Computed values

Within DFT-r2SCAN, PrRu2Si2 [P4/nmm] is found to have a ΔH_f of -0.77 eV atom⁻¹.
Within DFT-r2SCAN, Y5IrTe4 [C2/m] is found to have a ΔH_f of -1.47 eV atom⁻¹.